Computed values

Task: estimate the PET-OMAD-S (machine-learned potential) result for Mg4YSe5 in I4/mmm.
Answer: atomic volume 21.3 Å^3/atom

Q: What does vdW-DF-C09 give for LiNbSe₃ in R3̄?
A: The atomic volume is 22.2 Å^3/atom.